1. Au (gold) in Fm3̄m, no. 225, Mg_Au defect: PBEsol + defect scattering theory (remark: spin-orbit coupling would change it) residual resistivity in the dilute limit 1.30 μΩ cm per at.%
2. C (carbon) in Fd3̄m, no. 227, Niᵢ defect, neutral, defect concentration 1 × 10²⁰ cm⁻³: r2SCAN + T-matrix and Boltzmann transport (remark: this method missed its lab check) mean phonon-defect scattering rate from the force-constant change alone (4 THz) 8.5 ns⁻¹, mean phonon-defect scattering rate from the force-constant change alone (6 THz) 110 ns⁻¹, mean phonon-defect scattering rate from the force-constant change alone (8 THz) 640 ns⁻¹, mean phonon-defect scattering rate from the force-constant change alone (12 THz) 250 ns⁻¹, mean phonon-defect scattering rate from the force-constant change alone (16 THz) 160 ns⁻¹, mean phonon-defect scattering rate from the force-constant change alone (24 THz) 170 ns⁻¹
3. an isolated pair of neutral He and F atoms, lowest electronic state found: scalar-relativistic r2SCAN highest occupied orbital energy (0.25 Å apart) -2.92 eV, highest occupied orbital energy (0.3 Å apart) -2.99 eV, highest occupied orbital energy (0.35 Å apart) -3.06 eV, highest occupied orbital energy (0.4 Å apart) -3.11 eV, highest occupied orbital energy (0.45 Å apart) -3.14 eV, highest occupied orbital energy (0.5 Å apart) -3.17 eV
4. monoclinic ZrO₂(1̄11), hydroxylated (4.5 bridging OH per nm²), reaction [C4H9S]* + Hf(NMe2)4 → NMe2* + [C4H9S]Hf(NMe2)3 (Hf(NMe2)4 = tetrakis(dimethylamido)hafnium) at a full inhibitor layer of butanethiol (bound by BuSH + OH* → C4H9S* + H2O; 3.0 per nm²), 1.33 nm² slab cell, gas phase at 10 Pa: transition-state theory on optB88-vdW//r2SCAN+rVV10 (remark: not checked against measurements; in the adsorbed product the ligand only bridges to the surface; no saddle was found; the products lie above the transition state; with estimated vibrations) log10 of the net rate per site in s⁻¹, ignoring competing reactions (150 °C) -6.0, log10 of the net rate per site in s⁻¹, ignoring competing reactions (250 °C) -4.2, log10 of the net rate per site in s⁻¹, ignoring competing reactions (350 °C) -3.2